When O substituting for C in Cr2GaC MAX phase (space group P63/mmc) (1 in 8) is calculated with r2SCAN (remark: doubtful: the cells may be in different spin or electronic states, so their differences needn't come from the stated change), the ⟨dNN⟩ (dopant site, 6-fold coordination) is 2.065 Å and the ΔV/V (per-atom volumes) is 6.624 %.

We ran rMS-RPBEl on O-site Cl (Cl_O) in AgCd2GaO4 (space group No. 121) (1 in 16) and found that its DOS near EF (about ±0.4 eV) is 0.051 states/eV per atom.